DFT results

r2SCAN on r2SCAN+rVV10 geometries run on a free-standing (111) film of 5 cation layers cut from non-polar orthorhombic (Pbcn) HfO2, indexed on a 4.9 × 5.7 × 5.2 Å cell, at +3% biaxial strain, bare (remark: not checked against measurements) finished: surface energy (mean of both faces, relative to the equally strained crystal) = 1.46 J/m², energy relative to the bulk monoclinic (P21/c) phase without strain = 616.8 meV per cation, energy of the equally strained crystal that it was cut from relative to the bulk monoclinic (P21/c) phase without strain = 151.6 meV per cation, magnitude of the difference between its faces' vacuum levels = 0.00 eV